r²SCAN+SOC run on Sn2Mg2Ba in P4/nmm, No. 129, electrons in the conduction band (remark: The undoped crystal's own electrons and holes change the coefficient by 10 μV/K or more up to 10²⁰ per cm³ at 300 K, up to 10²⁰ at 600 K and up to 10²¹ at 900 K, and the second set's often at heavier doping and lower temperature too. Those values, of which some even have their sign reversed, hang on the overlap, and on giving electrons and holes the same relaxation time. r2SCAN can close a real gap. HSE06 gives these bands no gap) finished: S at carrier concentration 1e+20 cm⁻³ and T = 900 K = 0 uV/K
HSE06+SOC run on sulphotsumoite (Bi3Te2S), p-type transport finished: S at carrier concentration 1e+18 cm⁻³ and T = 900 K = 1 uV/K, S at carrier concentration 1e+19 cm⁻³ and T = 900 K = 4 uV/K, S at carrier concentration 1e+20 cm⁻³ and T = 900 K = 28 uV/K
r²SCAN+SOC run on lapieite (NiCuSbS3), p-type transport (remark: The undoped crystal's own electrons and holes change the coefficient by 10 μV/K or more up to 10¹⁹ per cm³ at 600 K and up to 10²⁰ at 900 K, and the second set's often at heavier doping and lower temperature too. Those values hang on the gap, and on giving electrons and holes the same relaxation time. r2SCAN usually makes a gap too narrow) finished: S at carrier concentration 1e+18 cm⁻³ and T = 900 K = 33 uV/K
HSE06+SOC run on InCa2SbO6 in P21/c, No. 14, p-type transport (remark: The holes are so heavy that they may hop rather than move in bands, which the calculation assumes) finished: S at carrier concentration 1e+18 cm⁻³ and T = 900 K = 873 uV/K, S at carrier concentration 1e+19 cm⁻³ and T = 900 K = 675 uV/K, S at carrier concentration 1e+20 cm⁻³ and T = 900 K = 476 uV/K, S at carrier concentration 1e+21 cm⁻³ and T = 900 K = 279 uV/K
HSE06+SOC run on dicalcium stannate in Cmce, No. 64, p-type transport finished: S at carrier concentration 1e+18 cm⁻³ and T = 900 K = 887 uV/K, S at carrier concentration 1e+19 cm⁻³ and T = 900 K = 689 uV/K, S at carrier concentration 1e+20 cm⁻³ and T = 900 K = 491 uV/K, S at carrier concentration 1e+21 cm⁻³ and T = 900 K = 295 uV/K
HSE06+SOC run on ordered Mg0.125Cd0.875O in P3m1, No. 156, p-type transport finished: S at carrier concentration 1e+18 cm⁻³ and T = 900 K = 782 uV/K, S at carrier concentration 1e+19 cm⁻³ and T = 900 K = 585 uV/K, S at carrier concentration 1e+20 cm⁻³ and T = 900 K = 388 uV/K, S at carrier concentration 1e+21 cm⁻³ and T = 900 K = 197 uV/K
HSE06+SOC run on PdS2O8 in C2/m, No. 12, p-type transport (remark: The holes are so heavy that they may hop rather than move in bands, which the calculation assumes) finished: S at carrier concentration 1e+18 cm⁻³ and T = 900 K = 881 uV/K, S at carrier concentration 1e+19 cm⁻³ and T = 900 K = 682 uV/K, S at carrier concentration 1e+20 cm⁻³ and T = 900 K = 484 uV/K, S at carrier concentration 1e+21 cm⁻³ and T = 900 K = 287 uV/K
r²SCAN+SOC run on zinc monosulfide in P3m1, No. 156, p-type transport finished: S at carrier concentration 1e+18 cm⁻³ and T = 900 K = 729 uV/K, S at carrier concentration 1e+19 cm⁻³ and T = 900 K = 531 uV/K, S at carrier concentration 1e+20 cm⁻³ and T = 900 K = 335 uV/K, S at carrier concentration 1e+21 cm⁻³ and T = 900 K = 154 uV/K
HSE06+SOC run on TlAlMo2O8 in P-3m1, holes finished: S at carrier concentration 1e+18 cm⁻³ and T = 900 K = 816 uV/K, S at carrier concentration 1e+19 cm⁻³ and T = 900 K = 618 uV/K, S at carrier concentration 1e+20 cm⁻³ and T = 900 K = 420 uV/K, S at carrier concentration 1e+21 cm⁻³ and T = 900 K = 224 uV/K
r²SCAN+SOC run on Nb4PdCo2Se12 in C2/m, No. 12, p-type transport (remark: The undoped crystal's own electrons and holes change the coefficient by 10 μV/K or more up to 10²⁰ per cm³ at 300 K, up to 10²¹ at 600 K and up to 10²¹ at 900 K, and the second set's often at heavier doping and lower temperature too. Those values, of which some even have their sign reversed, hang on the overlap, and on giving electrons and holes the same relaxation time. r2SCAN can close a real gap) finished: S at carrier concentration 1e+18 cm⁻³ and T = 900 K = -9 uV/K, S at carrier concentration 1e+19 cm⁻³ and T = 900 K = -9 uV/K
HSE06+SOC run on TiAg4Se4 in I-42m, No. 121, electrons in the conduction band finished: S at carrier concentration 1e+18 cm⁻³ and T = 900 K = -736 uV/K, S at carrier concentration 1e+19 cm⁻³ and T = 900 K = -538 uV/K, S at carrier concentration 1e+20 cm⁻³ and T = 900 K = -341 uV/K, S at carrier concentration 1e+21 cm⁻³ and T = 900 K = -154 uV/K
HSE06+SOC run on SnCd2SiAs4 in I-42m, No. 121, p-type transport finished: S at carrier concentration 1e+18 cm⁻³ and T = 900 K = -86 uV/K, S at carrier concentration 1e+19 cm⁻³ and T = 900 K = 39 uV/K, S at carrier concentration 1e+20 cm⁻³ and T = 900 K = 260 uV/K, S at carrier concentration 1e+21 cm⁻³ and T = 900 K = 126 uV/K
HSE06+SOC run on Bi3AsSe3 in P21/m, No. 11, p-type transport finished: S at carrier concentration 1e+18 cm⁻³ and T = 900 K = -41 uV/K, S at carrier concentration 1e+19 cm⁻³ and T = 900 K = -12 uV/K
HSE06+SOC run on tetradymite (Bi2Te2S) in R-3m, holes finished: S at carrier concentration 1e+18 cm⁻³ and T = 900 K = -37 uV/K, S at carrier concentration 1e+19 cm⁻³ and T = 900 K = 75 uV/K
HSE06+SOC run on lithium lanthanum polyphosphate in C2/c, No. 15, electrons in the conduction band finished: S at carrier concentration 1e+18 cm⁻³ and T = 900 K = -574 uV/K, S at carrier concentration 1e+19 cm⁻³ and T = 900 K = -377 uV/K, S at carrier concentration 1e+20 cm⁻³ and T = 900 K = -193 uV/K, S at carrier concentration 1e+21 cm⁻³ and T = 900 K = -58 uV/K
HSE06+SOC run on 10H-carborundum in P3m1, No. 156, p-type transport finished: S at carrier concentration 1e+18 cm⁻³ and T = 900 K = 738 uV/K, S at carrier concentration 1e+19 cm⁻³ and T = 900 K = 539 uV/K, S at carrier concentration 1e+20 cm⁻³ and T = 900 K = 342 uV/K, S at carrier concentration 1e+21 cm⁻³ and T = 900 K = 156 uV/K
HSE06+SOC run on Ca2GaTaO6 in P21/c, holes (remark: The holes are so heavy that they may hop rather than move in bands, which the calculation assumes) finished: S at carrier concentration 1e+18 cm⁻³ and T = 900 K = 932 uV/K, S at carrier concentration 1e+19 cm⁻³ and T = 900 K = 734 uV/K, S at carrier concentration 1e+20 cm⁻³ and T = 900 K = 535 uV/K, S at carrier concentration 1e+21 cm⁻³ and T = 900 K = 339 uV/K
HSE06+SOC run on ordered GeTe0.8Se0.2 in C2/m, No. 12, p-type transport finished: S at carrier concentration 1e+18 cm⁻³ and T = 900 K = 111 uV/K
r²SCAN+SOC run on NiWP2 in P63/mmc, No. 194, electrons in the conduction band (remark: The undoped crystal's own electrons and holes change the coefficient by 10 μV/K or more up to 10²¹ per cm³ at 300 K, up to 10²¹ at 600 K and up to 10²¹ at 900 K, and the second set's often at heavier doping and lower temperature too. Those values hang on the overlap, and on giving electrons and holes the same relaxation time. r2SCAN can close a real gap. HSE06 gives these bands no gap) finished: S at carrier concentration 1e+18 cm⁻³ and T = 900 K = -7 uV/K
r²SCAN+SOC run on Sn2InBi3Se8 in C2/m, No. 12, p-type transport (remark: The undoped crystal's own electrons and holes change the coefficient by 10 μV/K or more up to 10²⁰ per cm³ at 300 K, up to 10²⁰ at 600 K and up to 10²¹ at 900 K, and the second set's often at heavier doping and lower temperature too. Those values, of which some even have their sign reversed, hang on the gap, and on giving electrons and holes the same relaxation time. r2SCAN usually makes a gap too narrow. HSE06 gives these bands a gap of 0.08 eV) finished: S at carrier concentration 1e+19 cm⁻³ and T = 900 K = -45 uV/K, S at carrier concentration 1e+20 cm⁻³ and T = 900 K = 17 uV/K
HSE06+SOC run on TiFe2Si in Fm-3m, No. 225, p-type transport finished: S at carrier concentration 1e+18 cm⁻³ and T = 900 K = 674 uV/K, S at carrier concentration 1e+19 cm⁻³ and T = 900 K = 476 uV/K, S at carrier concentration 1e+20 cm⁻³ and T = 900 K = 282 uV/K, S at carrier concentration 1e+21 cm⁻³ and T = 900 K = 116 uV/K
HSE06+SOC run on Cu2AgPS4 in I-42m, No. 121, p-type transport finished: S at carrier concentration 1e+18 cm⁻³ and T = 900 K = 818 uV/K, S at carrier concentration 1e+19 cm⁻³ and T = 900 K = 620 uV/K, S at carrier concentration 1e+20 cm⁻³ and T = 900 K = 421 uV/K, S at carrier concentration 1e+21 cm⁻³ and T = 900 K = 224 uV/K
HSE06+SOC run on VLiCs2S4 in Fddd, No. 70, electrons in the conduction band finished: S at carrier concentration 1e+18 cm⁻³ and T = 900 K = -727 uV/K, S at carrier concentration 1e+19 cm⁻³ and T = 900 K = -529 uV/K, S at carrier concentration 1e+20 cm⁻³ and T = 900 K = -334 uV/K, S at carrier concentration 1e+21 cm⁻³ and T = 900 K = -159 uV/K
r²SCAN+SOC run on Nb3YS6 in P63/mcm, No. 193, electrons in the conduction band (remark: The undoped crystal's own electrons and holes change the coefficient by 10 μV/K or more up to 10¹⁸ per cm³ at 600 K and up to 10¹⁹ at 900 K, and the second set's often at heavier doping and lower temperature too. Those values hang on the gap, and on giving electrons and holes the same relaxation time. r2SCAN usually makes a gap too narrow. HSE06 gives these bands a gap of 0.85 eV) finished: S at carrier concentration 1e+18 cm⁻³ and T = 900 K = -86 uV/K, S at carrier concentration 1e+21 cm⁻³ and T = 900 K = -96 uV/K